We ran MACE-MPA-0 (machine-learned potential) on ZrCrN$_2$ in P4/mmm and found that its shear modulus (Hill average) is 100.8 GPa, its Young's modulus (Hill average) is 261.9 GPa, its elastic constant C11 is 372.1 GPa, its elastic constant C12 is 170.6 GPa, its elastic constant C13 is 115.1 GPa and its elastic constant C33 is 413.4 GPa. We ran SevenNet-0 (machine-learned potential) on ScHfC$_2$ in R$\bar{3}$m and found that its shear modulus (Hill average) is 124.7 GPa, its Young's modulus (Hill average) is 313.7 GPa, its elastic constant C11 is 380.8 GPa, its elastic constant C12 is 130.1 GPa, its elastic constant C13 is 141.7 GPa and its elastic constant C33 is 356.1 GPa. When GaVCGe in R3m is calculated with PET-OMat-S (machine-learned potential), the shear modulus (Hill average) is 24.08 GPa, the Young's modulus (Hill average) is 66.77 GPa, the elastic constant C11 is 116.8 GPa, the elastic constant C12 is 77.88 GPa, the elastic constant C13 is 83.59 GPa and the elastic constant C33 is 176.5 GPa. When Hf$_2$TaTiN$_4$ in Cmmm is calculated with PET-OMat-S (machine-learned potential), the shear modulus (Hill average) is 123.7 GPa, the Young's modulus (Hill average) is 323.3 GPa, the Poisson's ratio (Hill average) is 0.307, the longitudinal speed of sound in a polycrystal is 6.048 km/s, the transverse speed of sound in a polycrystal is 3.192 km/s and the elastic Debye temperature is 478.1 K. When Sc2GaAlO6 in R3 is calculated with DFT (PBEsol), the shear modulus (Hill average) is 87.46 GPa, the Young's modulus (Hill average) is 227.3 GPa, the elastic constant C11 is 353.0 GPa, the elastic constant C12 is 176.1 GPa and the elastic constant C13 is 109.3 GPa. We ran EAM (force field) on CoNi$_2$Cu$_2$ in R3m and found that its shear modulus (Hill average) is 72.14 GPa, its Young's modulus (Hill average) is 186.4 GPa, its elastic constant C11 is 272.6 GPa, its elastic constant C12 is 102.5 GPa, its elastic constant C13 is 77.55 GPa and its elastic constant C33 is 285.8 GPa. When Sr$_2$FeOsO$_6$ in P4/mmm is calculated with PET-OMat-S (machine-learned potential), the shear modulus (Hill average) is 72.55 GPa, the Young's modulus (Hill average) is 187.7 GPa, the elastic constant C11 is 246.2 GPa, the elastic constant C12 is 100.2 GPa, the elastic constant C13 is 104.4 GPa and the elastic constant C33 is 253.9 GPa. We ran DFT (PBEsol) on Mg$_4$SeTe$_3$ in Pmm2 and found that its shear modulus (Hill average) is 12.45 GPa, its Young's modulus (Hill average) is 33.74 GPa, its Poisson's ratio (Hill average) is 0.355, its longitudinal speed of sound in a polycrystal is 3.875 km/s and its transverse speed of sound in a polycrystal is 1.836 km/s. When ScNbGe$_2$ in Pmn2$_1$ is calculated with PET-OMat-S (machine-learned potential), the shear modulus (Hill average) is 58.27 GPa and the Young's modulus (Hill average) is 149.6 GPa. We ran SevenNet-l3i5 (machine-learned potential) on Hf$_2$CrN$_3$ in P$\bar{3}$m1 and found that its shear modulus (Hill average) is 109.0 GPa, its Young's modulus (Hill average) is 292.4 GPa, its elastic constant C11 is 488.4 GPa, its elastic constant C12 is 285.9 GPa, its elastic constant C13 is 220.3 GPa and its elastic constant C33 is 384.0 GPa. When In$_5$BN$_6$ in P31m is calculated with PET-MAD-S 1.6 (machine-learned potential), the shear modulus (Hill average) is 71.43 GPa, the Young's modulus (Hill average) is 187.5 GPa, the elastic constant C11 is 262.0 GPa, the elastic constant C12 is 126.6 GPa, the elastic constant C13 is 108.1 GPa and the elastic constant C33 is 288.0 GPa. Measurements on KBr (Fm-3m) find a shear modulus of 7.2 GPa (rocksalt), a Young's modulus of 26.9 GPa (cubic, single crystal), a C11 of 35.1 GPa (single crystal, Brillouin scattering), a C12 of 5.8 GPa (cubic, single crystal, 298 K) and a C44 of 5.05 GPa (adiabatic). When rock salt potassium bromide in Fm$\bar{3}$m is calculated with DFT-LDA, the shear modulus (Hill average) is 9.85 GPa, the Young's modulus (Hill average) is 25.59 GPa, the elastic constant C11 is 52.68 GPa, the elastic constant C12 is 5.35 GPa and the elastic constant C44 is 4.97 GPa. When unstrained AlAs (F-43m) is measured, the shear modulus is 44 GPa and the Young's modulus is 116 GPa. We ran DFT-LDA on WZ aluminum arsenide (cell parameters taken from GaAs) and found that its shear modulus (Hill average) is 39.77 GPa, its Young's modulus (Hill average) is 102.4 GPa, its elastic constant C11 is 139.4 GPa, its elastic constant C12 is 57.79 GPa and its elastic constant C13 is 42.03 GPa. When In$_2$PSb in R3m is calculated with MACE-MPA-0 (machine-learned potential), the shear modulus (Hill average) is 18.27 GPa, the Young's modulus (Hill average) is 48.64 GPa, the elastic constant C11 is 80.54 GPa, the elastic constant C12 is 36.43 GPa, the elastic constant C13 is 30.99 GPa and the elastic constant C33 is 74.44 GPa. We ran MACE-MPA-0 (machine-learned potential) on Ti$_2$RuFe in P4/mmm and found that its shear modulus (Hill average) is 103.4 GPa, its Young's modulus (Hill average) is 262.9 GPa, its elastic constant C11 is 388.6 GPa, its elastic constant C12 is 80.91 GPa, its elastic constant C13 is 102.4 GPa and its elastic constant C33 is 378.0 GPa. We ran MACE-MPA-0 (machine-learned potential) on MnFePd$_3$Ni$_3$ in P4mm and found that its shear modulus (Hill average) is 74.33 GPa, its Young's modulus (Hill average) is 193.7 GPa, its elastic constant C11 is 231.9 GPa, its elastic constant C12 is 118.8 GPa, its elastic constant C13 is 139.6 GPa and its elastic constant C33 is 215.0 GPa.